ordered CdGe0.5Si0.5As2 (I-4), arsenic monovacancy (V_As), in the growth limit that most favours this defect by r²SCAN+rVV10 with HSE06 band edges → formation energy with Fermi level at valence band top (charge +3) 2.53 eV, formation energy with Fermi level at valence band top (charge +2) 2.19 eV, formation energy with Fermi level at valence band top (charge +1) 1.82 eV, formation energy with Fermi level at valence band top (charge 0) 2.25 eV, formation energy with Fermi level at valence band top (charge -1) 2.38 eV, formation energy with Fermi level at valence band top (charge -2) 3.61 eV
löllingite (FeAs2), selenium-for-arsenic substitution (Se_As), in the growth limit that most favours this defect by r²SCAN with HSE06 band edges → formation energy with Fermi level at valence band top (charge +1) -0.38 eV, formation energy with Fermi level at valence band top (charge 0) 0.25 eV
Ca2Ta2O7 (C2/m), Ta on Ca's site, in the growth that favours it most by r²SCAN with HSE06 band edges → formation energy with Fermi level at valence band top (charge +3) -10.27 eV, formation energy with Fermi level at valence band top (charge +2) -6.41 eV, formation energy with Fermi level at valence band top (charge +1) -1.50 eV, formation energy with Fermi level at valence band top (charge 0) 3.48 eV, formation energy with Fermi level at valence band top (charge -1) 8.59 eV
AgVO3·H2O (Pnma), native silver interstitial (Ag_i), in the growth limit that most favours this defect by r²SCAN+rVV10 with HSE06 band edges (remark: further charges may be stable) → formation energy with Fermi level at valence band top (charge +1) -1.32 eV
NdBi2O4I (P4/mmm), interstitial hydrogen (H_i), in the growth limit that most favours this defect by r²SCAN with HSE06 band edges → formation energy with Fermi level at valence band top (charge +1) -0.76 eV, formation energy with Fermi level at valence band top (charge 0) 1.28 eV, formation energy with Fermi level at valence band top (charge -1) 3.50 eV
BeZnSi2P4 (I-4), aluminum-for-zinc substitution (Al_Zn), in the growth limit that most favours this defect by r²SCAN with HSE06 band edges → formation energy with Fermi level at valence band top (charge +1) -1.05 eV, formation energy with Fermi level at valence band top (charge 0) 0.86 eV
NbS3-I (P-1), Se on S's site, site 2i at 0.38 0.38 0.19, in the growth that favours it most by r²SCAN+rVV10 with HSE06 band edges (remark: further charges may be stable) → formation energy with Fermi level at valence band top (charge 0) 0.19 eV, formation energy with Fermi level at valence band top (charge -1) 1.70 eV, formation energy with Fermi level at valence band top (charge -2) 2.71 eV
Hf7ZrO16 (P1), Al on Zr's site, in the growth that favours it most by r²SCAN with HSE06 band edges (remark: further charges may be stable) → formation energy with Fermi level at valence band top (charge +1) 1.49 eV, formation energy with Fermi level at valence band top (charge 0) 2.66 eV, formation energy with Fermi level at valence band top (charge -1) 3.67 eV
Cd3SeS2 (Fdd2), N on Se's site, in the growth that favours it most by r²SCAN+rVV10 with HSE06 band edges (remark: further charges may be stable) → formation energy with Fermi level at valence band top (charge +1) 4.01 eV, formation energy with Fermi level at valence band top (charge 0) 3.49 eV, formation energy with Fermi level at valence band top (charge -1) 3.95 eV
BiCdS2Br (C2/m), Bi on Cd's site, site 2c at 0 0 0.5, in the growth that favours it most by r²SCAN with HSE06 band edges (remark: further charges may be stable) → formation energy with Fermi level at valence band top (charge +3) -0.95 eV, formation energy with Fermi level at valence band top (charge +1) -1.49 eV, formation energy with Fermi level at valence band top (charge 0) 1.09 eV
RbZr2(PO4)3 (R-3c), fluorine-for-oxygen substitution (F_O), Wyckoff position 36f (0.05, 0.21, 0.2), at the chemical potential limit most favorable to the defect by r²SCAN with HSE06 band edges → formation energy with Fermi level at valence band top (charge +1) -2.64 eV, formation energy with Fermi level at valence band top (charge 0) 2.18 eV, formation energy with Fermi level at valence band top (charge -1) 5.90 eV
BaW2TeO9 (P2_1), tellurium monovacancy (V_Te), in the growth limit that most favours this defect by r²SCAN with HSE06 band edges → formation energy with Fermi level at valence band top (charge +1) 3.41 eV, formation energy with Fermi level at valence band top (charge 0) 4.70 eV, formation energy with Fermi level at valence band top (charge -1) 7.28 eV, formation energy with Fermi level at valence band top (charge -2) 8.86 eV, formation energy with Fermi level at valence band top (charge -3) 11.29 eV, formation energy with Fermi level at valence band top (charge -4) 13.59 eV